crystal & symmetry & system & method & remark & result \\
\hline
MnCrNb$_2$ & Fm$\bar{3}$m & - & MACE-MPA-0 (machine-learned potential) & without LO-TO splitting & highest phonon wavenumber at q = 0 (without LO–TO splitting) 264 cm⁻¹ \\
Al$_3$Ga$_4$P$_3$Sb$_4$ & R3m & +4.5% shear strain between [0001] and [1-100] & SevenNet-l3i5 (machine-learned potential) & - & ΔE vs. the undeformed cell 4.001 meV atom⁻¹; shear stress component 1.107 GPa \\